Computed values

## Si(100)-(2×1), with one H on each dimer atom, after replacing 6.8 H per nm² by Br, removal of one surface atom as SiBr(g), 1.18 nm² cell
RPBE//r²SCAN+rVV10 results
remark: not checked against measurements; an upper bound
E_rem, lowest value among the sites found, any ligands sourced from the surface: 4.83 eV